Computed values

We ran HSE06 hybrid DFT on the zinc–chromium complex (Zn_Si–Crᵢ) in diamond cubic silicon (charge +1, spin 3/2, about C3v symmetry, nucleus: Si with 4 Si at 2.36 to 2.40 Å and 1 Cr at 2.87 Å, 2.87 Å from the atom with the most spin, mean of 3 alike) (remark: may be spin-contaminated; the isotropic part lacks core polarization) and found that its A_iso(²⁹Si) is -1.19 MHz and its b(²⁹Si) (A∥ = a + 2b) is -1.33 MHz.